DFT results

formula & space group & system & functional & result \\
\hline
MnNb3O6 & C2/m & (11-1) surface & r2SCAN & r2SCAN-calculated hydrogen adsorption energy ΔE_H -0.30 eV; E$_{ads}$ of OH (r2SCAN) -1.62 eV; atomic hydrogen adsorption energy minus OH adsorption energy from the r²SCAN meta-GGA 1.32 eV \\
Pt$_2$FeTi & P4/mmm, No. 123 & (111) surface plane, slab: large & r2SCAN & r2SCAN-calculated hydrogen adsorption energy ΔE_H -0.501 eV \\